[r2SCAN-D4//ωB97X-D3(BJ)] the gas-phase ion-pair formation e⁻ + Cu(hfac)(vtms) → Cu(vtms)⁺ (rearranged) + hfac⁻ + e⁻, hfac: hexafluoroacetylacetonato, vtms: vinyltrimethylsilane (remark: not checked against measurements): thermodynamic threshold energy at 0 K = 6.87 eV
[rev-vdW-DF2] adsorbed I atom on the Si-terminated TiSi(210) surface (b < c < a): shortest adsorbate-to-substrate I–Ti bond distance = 2.83 Å